Computed values

Crystal	Space group	System	Theory	Remark	ΔE_sub [eV]
Pt₁₃Ag₃	No. 187	Au at the Pt position (AuPt) (next to 2 Ag and 10 Pt), 1 in 26	HSE06	doubtful: it includes the strain energy of another functional's geometry	0.2
Cu₂GaAlSe₄	No. 121	Sn at the Al position (SnAl), 1 in 5	SevenNet-l3i5 (machine-learned potential)	-	1.6